Simulation summary

1. PtPbSbO6 (P312): HSE06 hybrid DFT mean atomic volume 13 A^3/atom
2. LiNbCu4 (F-43m): DFT (PBEsol) formation energy per atom 0.1 eV/atom
3. La2AgSn3 (Cm): r2SCAN meta-GGA electron-phonon resistivity at 300 K 96 μΩ·cm
4. Cs2PdBr4 (I4/mmm): DFT (PBEsol) (remark: without LO-TO splitting) ω_max(Γ) 253 cm^-1